Simulation summary

compound	space group	method	E_form [eV atom⁻¹]
Si5C	P3m1	DFT (LDA)	0.28
orthorhombic Ru₂CoAl₃	#65	OFR2	-0.63